Calculated properties

Mg32WPt16Sn15 [Fmm2]
functional: r²SCAN
total magnetic moment per atom: 0.0 μB per atom